Computed values

| Compound | Space group | Case | Method | Remark | ΔE_f [eV] |
|---|---|---|---|---|---|
| ZrSnS3Se | Imm2 | neutral S-on-Se antisite, 24-atom cell, from the pure elements | r2SCAN | - | -0.31 |
| Sr6RhPt | P-31c | point defect Pt_i^0, 32-atom supercell, referenced to the pure elements | PET-OMAD-S (machine-learned potential) | - | -1.08 |
| Sr2MnGe2O7 melilite | - | point defect Vac_O^0 (site 1 of 3), 48-atom supercell, referenced to the pure elements | r2SCAN+rVV10 | doubtful: it includes the strain energy of another functional's geometry | 3.81 |
| Si6C5Ge | C222 | point defect Vac_C^0 (site 2 of 3), 72-atom supercell, referenced to the pure elements | LDA | doubtful: it includes the strain energy of another functional's geometry | 2.45 |